DFT results

DFT-HSE06 predicts that Pb2STe (#31) has a computed minimum direct energy gap of 0.984 eV.
DFT-r2SCAN predicts that SnTl2ZnP4 (#121) has a computed minimum direct energy gap of 0.171 eV.
MACE-MPA-0 (machine-learned potential) gives InSr2NaI6 (#146) a bulk modulus B of 14 GPa.
DFT-HSE06 predicts that Ta2AgPdAl2 (C2/m) (on the lattice of Ta2CuPdAl2) (remark: without LO-TO splitting) has a highest phonon wavenumber at q = 0 (without LO–TO splitting) of 507 cm-1.
DFT-HSE06 gives Ni4Sr3BaSi4 (#107) (at 4 GPa) a computed energy band gap of 0.0 eV.
MACE-MPA-0 (machine-learned potential) gives ZnCu2Sc3 (#123) an elastic stiffness c44 of 51.79 GPa, a Poisson's ratio (Voigt–Reuss–Hill average) of 0.250, a longitudinal sound speed in the polycrystalline material of 5.035 km/s, a polycrystalline shear wave velocity of 2.905 km/s and an elastic-constant Debye temperature T_D of 368.1 K.
DFT-PBEsol gives AlHg2AgS4 (#121) an electron effective mass m* of 0.09 m_e.
DFT-r2SCAN predicts that Al3Ni2Nb (#123) has a density of states N(E) averaged over approximately E_F ± 0.4 eV of 0.413 states/eV per atom.